Simulation summary

compound, system, method, remark, areal number density of film O to electrode Pd contacts [per nm²], min. contact length (film O to electrode Pd) [Å], mean interfacial bond length between film O and electrode Pd [Å], areal number density of film Hf to electrode Pd contacts [per nm²], min. contact length (film Hf to electrode Pd) [Å], mean interfacial bond length between film Hf and electrode Pd [Å]
"MFM capacitor at V = 0 (film: Pca21 HfO2 (001), both electrodes: Pd (111))", "8 cation planes thick, fcc Pd strained to fit the film, abrupt single-domain model, polarization counted from cubic fluorite, at the interface that the polarization points toward", r2SCAN+rVV10, not checked against measurements; the electrode is strained by up to 5.3%; an electrode reconstructed, 7.6, 2.23, 2.25, 30.6, 2.77, 3.06